PtSe (space group R-3m) by r2SCAN meta-GGA → energy of formation -0.33 eV per atom
GaCu5O4 (space group P-3m1) by PET-MAD, harmonic, on a structure that the potential relaxed and DFT didn't → lowest optical phonon at Γ (negative if imaginary) by a learned potential 16 cm⁻¹, highest phonon at Γ without the LO shift by a learned potential 749 cm⁻¹, lowest phonon among the waves that double the cell (negative if imaginary) by a learned potential 7 cm⁻¹, most imaginary phonon (negative, or 0 if there is none) by a learned potential 0 cm⁻¹, top of the phonon spectrum by a learned potential 749 cm⁻¹, mean phonon frequency by a learned potential 299 cm⁻¹
Tc2PrSrO5N (space group C2) by r2SCAN meta-GGA (remark: 4f moments left out) → largest atomic moment 1.14 μB, magnetisation 0.00 T, lead of parallel spins over the best other order -178.3 meV per magnetic atom
TaLaSr2O6 (space group P21/c) by the RPA on formation and cohesion (on r2SCAN's orbitals) → formation energy by the RPA -3.34 eV per atom
Rb3SeS2 (space group P321) by r2SCAN+rVV10 → density 3.14 g/cm³, energy above competing phases 11 meV/atom, cohesive energy 2.99 eV/atom
Ti3BO (space group Pnma), (001) facet by DFT (PBEsol) → surface energy 2.80 J/m²
LiHfNiAl (space group F-43m) by r2SCAN meta-GGA → energy of formation -0.50 eV per atom
Cd2Sc2O5 (space group Imma) by r2SCAN meta-GGA → volume 13.1 Å³ per atom
Mn2YSi2 (space group I4/mmm) by r2SCAN meta-GGA → shear modulus 90 GPa, Young's modulus 219 GPa
Mg2Yb3Si3 (space group Cmcm) by r2SCAN meta-GGA → energy of formation -0.52 eV per atom
Sb2SiS6 (space group Fdd2) by r2SCAN+rVV10 → energy of formation -0.41 eV per atom
Pt2IrMn2Li (space group P4/mmm) by r2SCAN meta-GGA (remark: the magnetic order is undecided) → largest atomic moment 3.82 μB, magnetisation 0.00 T, size of the spin polarisation at Fermi level 0.00 %, lead of parallel spins over the best other order -189 meV per magnetic atom
Mg2HfAs (space group P3) by r2SCAN+rVV10 → energy of formation -0.51 eV per atom
TiZr3B8 (space group Pmmm) by r2SCAN meta-GGA → energy of formation -1.05 eV per atom
Rh4CoCa2B4 (space group Fmmm) by r2SCAN meta-GGA → density 6.93 g/cm³, energy above competing phases 36 meV/atom, cohesive energy 5.64 eV/atom, states at Fermi level 0.35 per eV per atom
Ga3YN4 (space group Cmc21) by r2SCAN meta-GGA → net moment 0.00 μB per atom
Mn2SiO4 (space group R-3) by r2SCAN meta-GGA → energy of formation -2.42 eV per atom [experiment: Mn2SiO4 (tephroite, Pnma): formation enthalpy = -413.5 kcal/mol (298 K)]
ScMnAu4 (space group P4/mmm), (112) surface by r2SCAN meta-GGA → surface energy 1.28 J/m²
CoYSi (space group P4/nmm) by r2SCAN meta-GGA → gain of a spin spiral over the lowest collinear order 0.0 meV per magnetic atom, twist of the spin spiral 0 ° per nm, angle from collinear of the spiral's nearest spins that turn 0.00 °
BeCo2 (space group I4/mcm), (112) facet by DFT (PBEsol) → surface energy 2.87 J/m²
TiPtSF6 (space group P21) by r2SCAN+U+rVV10 → energy of formation -2.37 eV per atom
GeSi2Te5 (space group P21/c) by r2SCAN+rVV10 → volume 32.7 Å³ per atom
Ni2Pd16B3 (space group C2/m) by r2SCAN meta-GGA (remark: the magnetic order is undecided) → net moment 0.00 μB per atom
IrLuO4 (space group Pnnm) by r2SCAN meta-GGA → largest atomic moment 0.78 μB, magnetisation 0.00 T, lead of parallel spins over the best other order -19 meV per magnetic atom
Ti3SiO6 (space group Pbcm) by r2SCAN+U → density 4.13 g/cm³
Mo3GeSi5 (space group P-4m2) by r2SCAN meta-GGA → volume 13.6 Å³ per atom
CoBiGeO5 (space group Pbam) by r2SCAN+U+rVV10 → largest atomic moment 1.87 μB, magnetisation 0.00 T, lead of parallel spins over the best other order -5 meV per magnetic atom
Bi2SbSe5 (space group P2/c) by r2SCAN+rVV10 → volume 28.5 Å³ per atom
FeLi2N2 (space group Ibam) by DFT (PBEsol) → density 3.40 g/cm³, energy above competing phases 9 meV/atom, states at Fermi level 0.41 per eV per atom
PdTaY2S6 (space group Pnnm) by r2SCAN+rVV10 → energy of formation -1.54 eV per atom
AgNaSiF6 (space group P-31c) by r2SCAN meta-GGA → net moment 0.00 μB per atom
Ti13Sc10N27 (space group C2/m) by DFT (PBEsol) → energy of formation -1.73 eV per atom